Calculated properties

Compound & Symmetry & Functional & Result & measured \\
\hline
double perovskite Ba$_{2}$MgWO$_{6}$ & - & PBE0 & static permittivity 22.3 & static permittivity 19 (complex perovskite, at microwave frequency) \\
KAg$_{2}$SbS$_{4}$ & I$\bar{4}$2m, No. 121 & r2SCAN, corrected for spin-orbit coupling & energy of formation -0.49 eV per atom & - \\